Simulation summary

r²SCAN+rVV10 gives rs-GaN with 8.33 cation% Mg and 8.33 cation% Ge (stress-free, one quasi-random Ga40Mg4Ge4N48 cell) an average effective coordination number of Ga of 5.9, a mean bond length at Ga sites of 2.104 angstrom, an average effective coordination number of Ge of 6.0, a mean bond length at Ge sites of 2.035 angstrom, an average effective coordination number of Mg of 6.0 and a mean bond length at Mg sites of 2.181 angstrom.

r²SCAN+rVV10 predicts that zinc blende GaN with Sr on 16.7% of the cation sites and Hf on 16.7% of the cation sites (stress-free, one quasi-random Ga32Sr8Hf8N48 cell) has an average effective coordination number of Ga of 3.9, a mean bond length at Ga sites of 1.967 angstrom, an average effective coordination number of Hf of 4.1, a mean bond length at Hf sites of 2.059 angstrom, an average effective coordination number of Sr of 4.0 and a mean bond length at Sr sites of 2.429 angstrom.

r²SCAN+rVV10 gives layered hexagonal (held flat) GaN with Zn on 16.7% of the cation sites and Zr on 16.7% of the cation sites (clamped to the wurtzite phase's (0001) plane at -2% biaxial strain, one quasi-random Ga32Zn8Zr8N48 cell) an average effective coordination number of Ga of 3.1, a mean bond length at Ga sites of 1.840 angstrom, an average effective coordination number of Zn of 3.0, a mean bond length at Zn sites of 1.890 angstrom, an average effective coordination number of Zr of 3.9 and a mean bond length at Zr sites of 2.036 angstrom.

r²SCAN+rVV10 predicts that zinc-blende-type GaN alloyed with Zn and Ge at cation fractions of 16.7% and 16.7%, respectively (stress-free, one quasi-random Ga32Zn8Ge8N48 cell) has an average effective coordination number of Ga of 3.9, a mean bond length at Ga sites of 1.941 angstrom, an average effective coordination number of Ge of 4.0, a mean bond length at Ge sites of 1.876 angstrom, an average effective coordination number of Zn of 3.9 and a mean bond length at Zn sites of 2.010 angstrom.

r²SCAN+rVV10 gives zinc-blende-type GaN alloyed with Li and Hf at cation fractions of 4.17% and 8.33%, respectively (stress-free, one quasi-random Ga42Hf4Li2N48 cell) an average effective coordination number of Ga of 3.9, a mean bond length at Ga sites of 1.947 angstrom, an average effective coordination number of Li of 4.0, a mean bond length at Li sites of 2.042 angstrom, an average effective coordination number of Hf of 4.0 and a mean bond length at Hf sites of 2.035 angstrom.

r²SCAN+rVV10 predicts that zinc blende GaN with Li on 12.5% of the cation sites and Zr on 25% of the cation sites (stress-free, one quasi-random Ga30Zr12Li6N48 cell) has an average effective coordination number of Ga of 3.8, a mean bond length at Ga sites of 1.953 angstrom, an average effective coordination number of Li of 3.7, a mean bond length at Li sites of 2.058 angstrom, an average effective coordination number of Zr of 3.9 and a mean bond length at Zr sites of 2.061 angstrom.

r²SCAN+rVV10 predicts that rock salt GaN with Li on 4.17% of the cation sites and Nb on 4.17% of the cation sites (stress-free, one quasi-random Ga44Li2Nb2N48 cell) has an average effective coordination number of Ga of 5.9, a mean bond length at Ga sites of 2.102 angstrom, an average effective coordination number of Nb of 5.5, a mean bond length at Nb sites of 2.081 angstrom, an average effective coordination number of Li of 5.9 and a mean bond length at Li sites of 2.214 angstrom.

r²SCAN+rVV10 predicts that Li/P co-substituted GaN in the layered hexagonal phase, kept flat, with cation-site fractions of 4.17% and 4.17%, respectively (stress-free, one quasi-random Ga44Li2P2N48 cell) has an average effective coordination number of Ga of 3.6, a mean bond length at Ga sites of 1.932 angstrom, an average effective coordination number of Li of 3.5, a mean bond length at Li sites of 1.986 angstrom, an average effective coordination number of P of 3.3 and a mean bond length at P sites of 1.647 angstrom.